Calculated properties

crystal; space group; theory; remark; bulk modulus [GPa]
Al3Fe6ZrHf2; Immm; PBEsol; -; 184
Ir3Ni7; C2/m; SevenNet-l3i5 (machine-learned potential); -; 255
Cd4At7Cl; P1; PET-MAD-S 1.6 (machine-learned potential); -; 11
In3Al2Ga2P2As5; Cm; PBEsol; -; 67
CuMnZr2; P4/mmm; PET-OMat-S (machine-learned potential); -; 126
ZnSrCl4; I41/a; SevenNet-0 (machine-learned potential); -; 33
Cu8Au2Ge; C2/m; PBEsol; -; 148
Hf3MnIr2; P4/mmm; PBEsol; -; 210
Ta2LaKO6; Fm-3m; PBEsol; -; 210
CdPb2S2Se; P1; PBEsol; doubtful: it relaxed to a cell whose proportions differ from the given one's by over 8%; 40
Al2Cu7Co; Pm; EAM (force field); -; 90
GaInS2; P21/m; PBEsol; -; 17
Mg2Al3GaS4Se4; P1; PBEsol; -; 38
InHgTlBr5Cl; P1; SevenNet-l3i5 (machine-learned potential); -; 10
Al3GaP4S12Se4; P1; PET-MAD-S 1.6+D3(BJ) (machine-learned potential); -; 28
FrAsSe3; P21; PBEsol; -; 14